r2SCAN on r2SCAN+rVV10 geometries gives an N atom (bonded to H and 2 Si) of intact adsorbed SiMe3(NHSiMe3) on fluorinated (001) surface of monoclinic HfO2 with a bridging F coverage of 7.6 nm⁻² (coverage 0.95 per nm²) (remark: one of several forms of this termination; the surface is metastable, as it has a lower form) a Bader charge on N in the ground state of -1.98 e, a final-state Bader charge of N, including the core-hole charge of -1.54 e and an adsorbate Bader electron gain in the core-hole state (overstates charge transfer) of 0.09.